With PBE+D3(BJ), we obtain for ordered Ga0.5Al0.5P (space group P3m1) (under uniaxial strain of +0.5% in the [0001] direction) a hole mass (harmonic mean over directions) of 0.325 m_e, an energy relative to the unstrained cell of 0.255 meV/atom and a uniaxial stress, positive in tension of 0.837 GPa.

Calculations on galena (lead(II) sulfide) with rev-vdW-DF2 yield a hole mass (harmonic mean over directions) of 0.132 m_e. In the lab, PbS (Fm-3m) shows a hole mass of 0.1 m_e (approximate).